Calculated properties

- Na2In4ICl5 (C2/m): hybrid DFT (HSE06) (remark: doubtful: it includes the strain energy of another functional's geometry) energy of mixing from NaIn2I3 and NaIn2Cl3 in the Immm structure 7.484 meV/atom